[HSEsol] Pb3S2I2 (space group C2/m): formation energy per atom = -0.61 eV atom⁻¹
[r2SCAN] OsNiPa (1 1 0) surface (space group Imma), no spin: specific surface energy = 2.04 J m⁻²
[r2SCAN] PtRb₂As₂ (space group Pnma): formation energy per atom = -0.61 eV atom⁻¹
[r2SCAN+U] VCrCsF₆ (space group Imma): calculated density = 4.09 g/cc, DOS at the Fermi level = 0.132 per eV per atom
[r2SCAN+rVV10] Y2BrCl5 (space group Pm), metal: Li: cathodic limit vs. Li = 0.82 V, Li capacity of the first reduction step = 25 mAh/g
[r2SCAN] Co₂YSrO₆ (space group Cm): net magnetic moment μ = 0.50 Bohr magnetons per atom
[r2SCAN+rVV10] Hg₂LiCsBr₆ (space group P1): net magnetic moment μ = 0.00 Bohr magnetons per atom
[r2SCAN] Be₂Ta (space group P6/mmm): formation energy per atom = -0.23 eV atom⁻¹